DFT results

r²SCAN+rVV10 predicts that the band of the antisymmetric Si-H stretch of SiH3 bonded to Si (one mode per cell) at the reacting site after the step Si2H6(g) → Si2H5* + H* (at two bonded surface atoms (bare Ge and bare Ge)) on H/Si(110) (H-capped everywhere but the reacting site) (cell area 1.3 nm²) (remark: the product may have lower forms) has a vibrational frequency in the harmonic approximation of 2227 cm^-1, a 0→1 transition wavenumber (Morse oscillator estimate) of 2149 cm^-1 and a ν̃_harm with H replaced by ²H of 1609 cm^-1.

rev-vdW-DF2 predicts that the band of the bend of OH bonded to Si (mixed with the Si-O stretch of OH bonded to Si; motion of the slab's own bonds; the higher in wavenumber of 2 such; one mode per cell) at the reacting site before the step O-H* + SiCl4 → O-SiCl3* + HCl on amorphous SiO2 with 4.1 OH per nm² (1.5 nm² cell) (remark: such values missed their lab check in r2SCAN+rVV10; one small patch, and a learned potential made the glass; less sure, as it couples to atoms that were held) has a vibrational frequency in the harmonic approximation of 852 cm^-1.